Crystal & Case & Functional & Remark & Result \\
\hline
(CH3)2NNH2* decomposition to CH3N(CH2)NH2* and H* on the (111) face of rhodium carrying 1.9 acetylacetonate groups per square nanometer & 1.57 nm² cell, acac: acetylacetonate & harmonic transition-state theory on optB88-vdW//rev-vdW-DF2 & the same calculation in rev-vdW-DF2 missed its lab check on clean surfaces' barriers; the barrier may be too high, as the path starts above the reactants' lowest state; may be too fast, as any rise to the separated fragments isn't counted & log10 k$_{fwd}$ (s⁻¹) at 200 °C 5.4; log10 k$_{fwd}$ (s⁻¹) at 300 °C 6.8; log10 k$_{fwd}$ (s⁻¹) at 400 °C 7.8 \\
reaction chd* → cyclo[CH2CHCHCHCHCH]* + H* on Ru(0001) precovered with 1.9 (MeCp) per nm² & 1.59 nm² cell, chd: 1,3-cyclohexadiene & harmonic transition-state theory on optB88-vdW//rev-vdW-DF2 & the same calculation in rev-vdW-DF2 missed its lab check on clean surfaces' barriers; may be too fast, as any rise to the separated fragments isn't counted & log10 k$_{fwd}$ (s⁻¹) at 200 °C 11.0; log10 k$_{fwd}$ (s⁻¹) at 300 °C 11.3; log10 k$_{fwd}$ (s⁻¹) at 400 °C 11.6 \\
scission of surface-bound CCHCC(O)CH2CH2CC into surface-bound CH2C(O)CCHC and CH2CC on Ir(100) & - & harmonic transition-state theory on optB88-vdW//rev-vdW-DF2 & the same calculation in rev-vdW-DF2 missed its lab check on barriers & log10 k$_{fwd}$ (s⁻¹) at 200 °C 1.1; log10 k$_{fwd}$ (s⁻¹) at 300 °C 3.4; log10 k$_{fwd}$ (s⁻¹) at 400 °C 5.0; 300 °C reverse rate constant per site at unit coverages, log10(k/s⁻¹) 1.2 \\